First-principles data

| compound | symmetry | case | method | remark | result |
|---|---|---|---|---|---|
| Mg4SeTe3 | Amm2 | - | r2SCAN | - | cell volume per atom 32 Å³ per atom |
| TlInSe | - | (100) film, about 11 Å thick (on the ordered crystal's own axes), with K for the outermost Tl | HSE06 | - | calculated E_gap 0.6 eV |
| Sc₃Pt₂Al | C2/m | cadmium incorporated on the aluminum sublattice, substituted fraction x = 1/6 | r²SCAN+SOC | - | density of electronic states g(E) within roughly 0.4 eV on either side of the Fermi level 0.561 states/eV per atom |
| Y2Pt3AuAl4 | P-4m2 | neutral Au interstitial, 30-atom cell | r2SCAN | - | density of electronic states g(E) within roughly 0.4 eV on either side of the Fermi level 0.468 states/eV per atom |
| SnSb₂Te₄ | C2/m | - | r²SCAN0 | - | calculated E_gap 1.3 eV |
| MgAl₂ | Fddd | - | HSE06 | - | density of electronic states g(E) within roughly 0.4 eV on either side of the Fermi level 0.372 states/eV per atom |
| Fe₃Ge₂ | C2/m | osmium incorporated on the iron sublattice, substituted fraction x = 1/18 | PBEsol | - | density of electronic states g(E) within roughly 0.4 eV on either side of the Fermi level 0.760 states/eV per atom; near-EF spin polarization -42.50 %; M_tot per cell 28.94 Bohr magnetons; largest on-site spin moment 1.880 Bohr magnetons |
| Zr2TiPdTe8 | Pm | sheet, 1 layer | r²SCAN+rVV10 | - | cleaving energy 0.3 J m-2 |
| Sc₂AgGa | P4/mmm | - | PET-OMAD-S (machine-learned potential) | - | formation energy per atom -0.5 eV/atom |
| Ga₃Al₂NP₄ (010) | Cm | 3.7 Å thick layer | rMS-RPBEl | doubtful: it includes the strain energy of another functional's geometry | surface energy σ 0.5 J m-2 |
| Hf₅Ga₂C₃ | P1̄ | - | PBEsol | - | cell length a 3.262 Å; b-axis length 3.262 Å; c lattice constant 16.61 Å |
| Ba₃In₃Ga₂ | P6₃/mmc | neutral barium vacancy defect (14-fold site), 32 atoms/cell | HSE06 | - | density of electronic states g(E) within roughly 0.4 eV on either side of the Fermi level 0.439 states/eV per atom |
| BiSb2GaTe6 | Cm | - | HSE06+D3 | - | cell length a 21.21 Å; b-axis length 4.279 Å; c lattice constant 7.228 Å; ρ_calc 6.532 g/cm^3; average nearest-neighbor distance ⟨dNN⟩ 2.820 Å; β angle of the conventional unit cell 93.26 deg |
| Sc₆Ag₅Cu | Immm | neutral silver vacancy defect (next to 6 Ag and 8 Sc), 24 atoms/cell | HSE12s | - | density of electronic states g(E) within roughly 0.4 eV on either side of the Fermi level 0.616 states/eV per atom |
| AcHO₂ (100) | P2₁/m | 17.3 Å thick layer | HSE06 | - | E_vac − E_CBM 1.0 eV |
| Zn₂MnPN₄ | Fmm2 | germanium incorporated on the phosphorus sublattice, substituted fraction x = 1/4 | r²SCAN+rVV10 | doubtful | calculated largest energy gap near the Fermi level 0.365 eV |